Simulation summary

1. monoclinic KSbB2O6 (space group Cc): at 0 K, r²SCAN largest component of the clamped Pockels tensor 0.98 pm/V, largest clamped electro-optic figure of merit n³r/ε with ε along the field 0.60 pm/V, clamped (n³r)_max 4.4 pm/V
2. orthorhombic V2O3 (space group Ibca): r²SCAN+U with independent particles and r²SCAN+U's gap, where absorption reaches 1 per μm threshold energy hν for an absorption coefficient of 1 per micron 1.21 eV
3. FeB-type MnB (space group Pnma): r2SCAN rms Fermi velocity 3.58 10⁵ m/s, a-axis plasma energy ħω_p 2.77 eV, plasma energy along the b direction 2.76 eV, plasma frequency along the c axis 2.77 eV
4. orthorhombic CaCd2O3 (space group Immm): r2SCAN maximum directional lattice thermal conductivity at room temperature from the Boltzmann transport equation with r2SCAN 9.54 W/(m·K)